1. trigonal ZrSn3Se8 (P-3m1, #164), applied [11-20]–[0001] shear of +3.38%: r²SCAN+D3(BJ) total energy per atom referenced to zero strain 0.858 meV/atom, tangential stress 0.308 GPa
2. tetragonal TiNbSb (P4/nmm, #129): vdW-DF-cx density of states N(E) averaged over approximately EF ± 0.2 eV 0.589 states/eV per atom, Voigt–Reuss–Hill shear modulus 81.00 GPa, Young's modulus (Voigt–Reuss–Hill average) 205.2 GPa, energy difference ΔE with respect to the I4mm phase 14.80 meV/atom, ν_VRH 0.267, vL (polycrystal) 5.696 km s⁻¹